compound	space group	system	theory	result
orthorhombic Cu₂CdSiS₂Te₂	#42	P = 2 GPa	HSE06	volume 22.9 Å^3/atom
Re4S4Te3Se	R3m	-0.5% biaxial strain in the (0001) plane	rMS-RPBEl	strain energy Es 0.607 meV atom⁻¹; mean in-plane stress (negative in compression) -0.879 GPa
NbVAu2	P4/mmm	-0.75% biaxial strain in the (110) plane	r²SCAN	lattice parameter a 3.957 angstrom; c-axis lattice parameter 4.151 angstrom; density 13.75 g/cm3; ⟨dNN⟩ 2.772 angstrom; shortest bond length from V to its first coordination sphere 2.772 angstrom; longest V bond length in the first coordination shell 2.867 angstrom
tetragonal TiNi₂B₂	#139	-	PBEsol	product of resistivity and electron mean free path in the ab plane 11.64 10⁻¹⁶ Ω m²; product of resistivity and electron mean free path along the c direction 5.875 10⁻¹⁶ Ω m²; VRH Poisson's ratio 0.251; isotropic aggregate VP 8.348 km/s; transverse sound velocity vt of the polycrystalline aggregate 4.812 km/s; θD^el 757.1 K
rhombohedral ordered Sc₀.₅Al₀.₅N	#160	-	PBE0	calculated band gap 4.89 eV
trigonal SnGeCO₆	#149	-	GW (G0W0@PBEsol)	calculated minimum vertical band gap 2.883 eV
tetragonal Ca₂AgIn	#123	-	PBEsol	formation energy -0.39 eV atom⁻¹
CaAgGa2Ge	I4mm	-	MACE-MPA-0 (machine-learned potential)	volume 20.8 Å^3/atom